Calculated properties

triclinic ordered TcAs1.5P2.5 (#1), with the lattice vectors of Mn2As3P5 by PET-OMat-S (machine-learned potential) → lowest optical phonon at the zone centre (negative if imaginary) 103.6 cm⁻¹
monoclinic CdAg2SiS3Se (#8) by HSE06 → lowest optical phonon at the zone centre (negative if imaginary) 39.80 cm⁻¹
triclinic VNIBr3 (#2) by LDA → lowest optical phonon at the zone centre (negative if imaginary) 40.20 cm⁻¹
Mo4GeSi7 (Pmm2) by SevenNet-l3i5 (machine-learned potential) → lowest optical phonon at the zone centre (negative if imaginary) 134.6 cm⁻¹
trigonal ordered In0.5Al0.5P0.25Sb0.75 (#156) by r2SCAN → lowest optical phonon at the zone centre (negative if imaginary) 33.99 cm⁻¹
Mg2Zn3Te5 (Imm2) by r2SCAN → lowest optical phonon at the zone centre (negative if imaginary) 40.88 cm⁻¹, mean lattice thermal conductivity at 300 K 10.25 W/(m K), mean lattice thermal conductivity at 300 K with a single isotope of each element 10.59 W/(m K)
trigonal ordered Mg0.5Cd0.25Hg0.25Te (#156), +1% equibiaxial strain in (0001) by HSE06 → lowest optical phonon at the zone centre (negative if imaginary) 23.49 cm⁻¹
orthorhombic GaInTe3 (#36), under uniaxial strain of +4.5% in the [100] direction, other dimensions fixed by rVV10 → lowest optical phonon at the zone centre (negative if imaginary) 18.31 cm⁻¹
cubic InAuIrZr (#216) by PBEsol → lowest optical phonon at the zone centre (negative if imaginary) 51.11 cm⁻¹
tetragonal CuSrAsF (#129), applied [100]–[001] shear of +1.12% by HSE06 → lowest optical phonon at the zone centre (negative if imaginary) 63.17 cm⁻¹
SrAuGa3 (I4mm) by PBEsol → lowest optical phonon at the zone centre (negative if imaginary) 65.93 cm⁻¹, resistivity from phonons at 300 K (in the basal plane) 13.89 μΩ cm, resistivity from phonons at 300 K (along c) 18.40 μΩ cm, electron-phonon coupling constant λ 0.456, electrons' mean free path at 300 K 9.026 nm
MnAs2 (Pnnm) by SevenNet-0 (machine-learned potential) → lowest optical phonon at the zone centre (negative if imaginary) 68.67 cm⁻¹